compound, symmetry, theory, rate of change of the band gap with pressure [meV/GPa], theoretical bandgap volume deformation potential αV [eV], theoretical logarithmic volume derivative of the minimum direct bandgap [eV], bulk modulus of elasticity [GPa]
In5Cl9, R-3c, r²SCAN+rVV10, -134, 2.67, 2.54, 20.0
BaZnS2O8, P-3, r2SCAN, 101, -4.63, -4.80, 46.0